Calculated properties

formula & case & functional & remark & result \\
\hline
reaction N2H4* → 2 NH2* on Mo(110) precovered with 1.1 PhEt per nm² & 1.75 nm² cell, PhEt: ethylbenzene & harmonic transition-state theory on optB88-vdW//rev-vdW-DF2 & the same calculation in rev-vdW-DF2 missed its lab check on clean surfaces' barriers; any barrier to entering the layer is left out & decadic logarithm of the reactive sticking coefficient at 300 °C in the absence of blocking by the layer 0.0 \\
reaction Ru(PhEt)(chd)* → Ru(chd)* + PhEt* on Ru(0001) precovered with 0.6 PhEt per nm² & 1.59 nm² cell, PhEt: ethylbenzene, chd: 1,3-cyclohexadiene & harmonic transition-state theory on RPBE//rev-vdW-DF2 & any barrier to entering the layer is left out; DFT didn't follow the whole path; may be too fast, as any rise to the separated fragments isn't counted & decadic logarithm of the reactive sticking coefficient at 300 °C in the absence of blocking by the layer -23.0 \\
TiSi2(111) surface reaction Si2H6* → SiH3SiH2* + H* (C54 structure, Si-terminated slab, 10.3 at./nm² of preadsorbed Cl) & surface cell area 1.36 nm² & harmonic transition-state theory on rev-vdW-DF2 & this method missed its lab check on clean surfaces' barriers; the layer has a lower arrangement that the search missed; the barrier may be too high, as the path starts above the reactants' lowest state; the surface itself rearranges; counts from the reactant's rearranged layer; the top may be too high, as its layer is in a higher form than the reactant's; may include a further rebuilding of the surface & decadic logarithm of the reactive sticking coefficient at 300 °C in the absence of blocking by the layer -14.1 \\
RhCl(PF3)2(ads) → Rh(PF3)2(ads) + Cl(ads) on Rh(111) at a Si precoverage of 10.2 nm⁻² & surface cell area 1.57 nm² & harmonic transition-state theory on rev-vdW-DF2 & this method missed its lab check on clean surfaces' barriers; no saddle, as the path falls straight to the products; may be too fast, as any rise to the separated fragments isn't counted & log10 of the reactive sticking probability at 300 °C 0.0 \\